First-principles data

When VMnCr (Cmmm) (1 + 1 superlattice) is calculated with GGA-PBEsol, the calculated energy band gap is 0.00 eV.
When Fe₃N (P6₃22) is calculated with HSE, the calculated energy band gap is 0.00 eV.
When Mn (Im3̄m) is calculated with M06-SX, the electronic DOS in a window of about ±0.4 eV centered on the Fermi energy is 0.735 states/eV per atom.
When TaCo4Cu (F-43m) is calculated with v2-sregTM, the magnetic moment is 0.61 μ_B/atom.
We ran GGA-PBEsol on Pd₆AlIn (Fm3̄m) (1/1 SL) and found that its bulk modulus K is 182 GPa.
When Sc₄Au₂ZnAl (R3̄m) is calculated with HSE, the cell volume per atom is 19.4 Å^3/atom.
When a 2D slab of PbAt₂ (180°-twisted bilayer, At-on-At stacking) is calculated with rev-vdW-DF2, the bilayer binding energy is 0.123 J m-2.
When marcasite-type RuN₂ is calculated with HSE, the cell volume per atom is 8.8 Å^3/atom.
When MoAsP (Pca2₁) (2/2 SL) is calculated with r²SCAN, the heat of formation is -0.38 eV per atom.
We ran rVV10 on NbMoB₄ (P6/mmm) (1/1 SL) and found that its electronic DOS in a window of about ±0.4 eV centered on the Fermi energy is 0.406 states/eV per atom.
When RuWCo₂ (P2/m) (4/4 SL) is calculated with GGA-PBEsol, the ρ is 13.69 g/cm3, the mean NN distance is 2.517 Å, the cell parameter a is 4.490 Å, the b-axis lattice constant is 2.619 Å, the unit cell dimension c is 16.62 Å and the β angle of the conventional unit cell is 90.18 degrees.
When YSe₂ (Immm) is calculated with GGA-PBEsol, the optical constant n at 193 nm is 1.832 and the extinction coefficient κ (λ = 193 nm) is 2.291.
We ran EAM (force field) on AgPtCu₂ (P2/m) (1/1 SL) and found that its bulk modulus K is 127 GPa.
When Ta₂Zr₂In₂AlGa (P4mm) (3/3 SL) is calculated with rMS-RPBEl, the calculated energy band gap is 0.00 eV.
When CaUSi₄ (I4̄m2) (1/1 SL) is calculated with GGA-PBEsol, the bulk modulus K is 96 GPa.
When IrSi₂ (C2/m) is calculated with r²SCAN, the heat of formation is -0.50 eV per atom.